Simulation summary

DFT-r2SCAN run on amorphous mixed oxide of indium, gallium and zinc in the atomic proportions 3:1:2, In atom (bonded to 5 O; 3.99 Å from the defect) at an O vacancy (charge +2; the missing O was bonded to 2 In and 2 Zn; nearest metals Zn at 1.9 Å, In at 2.2 Å, In at 2.3 Å, Zn at 2.5 Å and In at 3.6 Å) (remark: not checked against measurements; a learned potential made the glass; without the cell's charged background, about 0.2 eV higher per unit of positive charge; with the core hole its sign may differ) finished: initial-state In 1s core-level binding energy shift relative to the In average in the defect-free film = -0.30 eV, initial-state ΔBE(In 1s) vs. the same atom without the defect = 0.29 eV
DFT-r2SCAN run on InGaZnO₄ (amorphous, low density, 5.24 g/cm³), In atom (bonded to 5 O; 3.23 Å from the defect) at an O vacancy (charge +2; the missing O was bonded to 1 In, 1 Ga and 1 Zn; nearest metals Ga at 2.1 Å, In at 2.4 Å, Zn at 2.4 Å, Zn at 2.8 Å and In at 3.2 Å) (remark: not checked against measurements; a learned potential made the glass; without the cell's charged background, about 0.2 eV higher per unit of positive charge; with the core hole its sign may differ) finished: initial-state In 1s core-level binding energy shift relative to the In average in the defect-free film = 0.01 eV, initial-state ΔBE(In 1s) vs. the same atom without the defect = 0.04 eV
DFT-r2SCAN run on amorphous mixed oxide of indium, gallium and zinc in the atomic proportions 2:1:1, In atom (bonded to 5 O; 3.95 Å from the defect) at an O vacancy holding two H (charge 0; as two H on metals; the missing O was bonded to 2 Ga and 1 Zn; nearest metals Ga at 1.9 Å, Zn at 1.9 Å, Ga at 2.2 Å, Ga at 2.8 Å and In at 3.6 Å) (remark: not checked against measurements; a learned potential made the glass; includes a lasting rearrangement of the glass; with the core hole its sign may differ) finished: initial-state In 1s core-level binding energy shift relative to the In average in the defect-free film = 0.02 eV, initial-state ΔBE(In 1s) vs. the same atom without the defect = 0.25 eV
DFT-r2SCAN run on amorphous mixed oxide of indium, gallium and zinc in the atomic proportions 10:1:1, In atom (bonded to 6 O; 2.60 Å from the defect) at interstitial H (charge +1; as a hydroxyl; nearest metals In at 2.6 Å, In at 2.6 Å, Ga at 2.7 Å, In at 3.1 Å and Zn at 3.2 Å) (remark: not checked against measurements; a learned potential made the glass; without the cell's charged background, about 0.2 eV higher per unit of positive charge; with the core hole its sign may differ) finished: initial-state In 1s core-level binding energy shift relative to the In average in the defect-free film = 0.14 eV, initial-state ΔBE(In 1s) vs. the same atom without the defect = 0.22 eV
DFT-r2SCAN run on amorphous mixed oxide of indium, gallium and zinc in the atomic proportions 1:1:2, In atom (bonded to 5 O; 3.63 Å from the defect) at interstitial H (charge -1; as a hydroxyl; nearest metals Ga at 2.5 Å, Zn at 2.8 Å, In at 2.9 Å, Ga at 3.0 Å and Zn at 3.3 Å) (remark: not checked against measurements; a learned potential made the glass; metals trap two of the electrons, and in HSE06 such forms are almost never as stable as charge +1; includes a lasting rearrangement of the glass; without the cell's charged background, about 0.2 eV higher per unit of positive charge; with the core hole its sign may differ) finished: initial-state In 1s core-level binding energy shift relative to the In average in the defect-free film = -0.07 eV, initial-state ΔBE(In 1s) vs. the same atom without the defect = -0.01 eV
DFT-r2SCAN run on amorphous mixed oxide of indium, gallium and zinc in the atomic proportions 4:1:1, In atom (bonded to 4 O; 1.74 Å from the defect) at an O vacancy holding one H (charge -1; as H on metal; the missing O was bonded to 4 In; nearest metals Ga at 1.7 Å, In at 1.7 Å, In at 1.8 Å, In at 3.2 Å and Zn at 3.6 Å) (remark: not checked against measurements; a learned potential made the glass; it may ionize in a larger cell; metals trap two of the electrons, and in HSE06 such forms are almost never as stable as charge +1; without the cell's charged background, about 0.2 eV higher per unit of positive charge; with the core hole its sign may differ) finished: initial-state In 1s core-level binding energy shift relative to the In average in the defect-free film = -0.04 eV, initial-state ΔBE(In 1s) vs. the same atom without the defect = 0.22 eV
DFT-r2SCAN run on amorphous In-Ga-Zn oxide (In:Ga:Zn = 1:3:2), In atom (bonded to 6 O; 2.90 Å from the defect) at interstitial H (charge -1; as a hydroxyl; nearest metals Ga at 2.4 Å, Zn at 2.6 Å, In at 2.9 Å, Zn at 3.0 Å and Zn at 3.0 Å) (remark: not checked against measurements; a learned potential made the glass; metals trap two of the electrons, and in HSE06 such forms are almost never as stable as charge +1; includes a lasting rearrangement of the glass; without the cell's charged background, about 0.2 eV higher per unit of positive charge; with the core hole its sign may differ) finished: initial-state In 1s core-level binding energy shift relative to the In average in the defect-free film = -0.47 eV, initial-state ΔBE(In 1s) vs. the same atom without the defect = 0.13 eV
DFT-r2SCAN run on amorphous In-Zn oxide (In:Zn = 1:3), In atom (bonded to 5 O; 3.49 Å from the defect) at an O vacancy holding one H (charge -1; as H on metal; the missing O was bonded to 1 In and 3 Zn; nearest metals Zn at 1.5 Å, Zn at 2.0 Å, Zn at 2.1 Å, In at 2.1 Å and In at 3.5 Å) (remark: not checked against measurements; a learned potential made the glass; it may ionize in a larger cell; metals trap two of the electrons, and in HSE06 such forms are almost never as stable as charge +1; without the cell's charged background, about 0.2 eV higher per unit of positive charge; with the core hole its sign may differ) finished: initial-state In 1s core-level binding energy shift relative to the In average in the defect-free film = 0.01 eV, initial-state ΔBE(In 1s) vs. the same atom without the defect = 0.13 eV
DFT-r2SCAN run on In₂O₃ in the amorphous phase, In atom (neighbours O at 2.21, 2.23, 2.26, 2.27 and 2.32 Å; H at 1.86 Å; nearest metal In at 3.32 Å; 1.86 Å from the defect) at an O vacancy holding one H (charge +1; as H on metal; the missing O was bonded to 3 In; nearest metals In at 2.3 Å, In at 2.7 Å, In at 2.8 Å, In at 2.8 Å and In at 3.6 Å) (remark: not checked against measurements; a learned potential made the glass; without the cell's charged background, about 0.2 eV higher per unit of positive charge; with the core hole its sign may differ) finished: initial-state In 1s core-level binding energy shift relative to the In average in the defect-free film = 0.33 eV, initial-state ΔBE(In 1s) vs. the same atom without the defect = 0.12 eV
DFT-r2SCAN run on amorphous mixed oxide of indium, gallium and zinc in the atomic proportions 5:1:3, In atom (neighbours O at 2.15, 2.21, 2.22, 2.34 and 2.48 Å; H at 1.86 Å; nearest metal Zn at 3.12 Å; 1.86 Å from the defect) at an O vacancy holding one H (charge +1; as H on metal; the missing O was bonded to 3 In and 1 Zn; nearest metals In at 2.0 Å, In at 2.2 Å, Zn at 2.2 Å, In at 2.7 Å and In at 3.5 Å) (remark: not checked against measurements; a learned potential made the glass; without the cell's charged background, about 0.2 eV higher per unit of positive charge; with the core hole its sign may differ) finished: initial-state In 1s core-level binding energy shift relative to the In average in the defect-free film = 0.62 eV, initial-state ΔBE(In 1s) vs. the same atom without the defect = 0.28 eV
DFT-r2SCAN run on amorphous In-Zn oxide (In:Zn = 5:1), In atom (bonded to 5 O; 3.64 Å from the defect) at interstitial H (charge +1; as a hydroxyl; nearest metals In at 2.6 Å, In at 2.7 Å, In at 2.9 Å, In at 3.0 Å and In at 3.2 Å) (remark: not checked against measurements; a learned potential made the glass; without the cell's charged background, about 0.2 eV higher per unit of positive charge; with the core hole its sign may differ) finished: initial-state In 1s core-level binding energy shift relative to the In average in the defect-free film = 0.57 eV, initial-state ΔBE(In 1s) vs. the same atom without the defect = -0.02 eV
DFT-r2SCAN run on amorphous In-Ga-Zn oxide (In:Ga:Zn = 4:2:3), In atom (bonded to 6 O; 3.63 Å from the defect) at interstitial H (charge -1; as H on metal; nearest metals Ga at 1.8 Å, In at 1.8 Å, Zn at 2.5 Å, In at 2.8 Å and Ga at 2.8 Å) (remark: not checked against measurements; a learned potential made the glass; usually not the lowest form at this charge; without the cell's charged background, about 0.2 eV higher per unit of positive charge; with the core hole its sign may differ) finished: initial-state In 1s core-level binding energy shift relative to the In average in the defect-free film = -0.57 eV, initial-state ΔBE(In 1s) vs. the same atom without the defect = -0.23 eV